DFT results

ordered KLiS0.5Se0.5 (P4mm, No. 99) by r2SCAN -> ε_s 7.9